First-principles data

When tetragonal SrHg2Ge2 (I4/mmm, #139) is calculated with r²SCAN, the formation energy is -0.2 eV per atom.
When trigonal NbSn3S8 (P-3m1, #164) is calculated with LDA (VWN), the density of states within about 0.4 eV of the Fermi level is 0.300 states/eV per atom.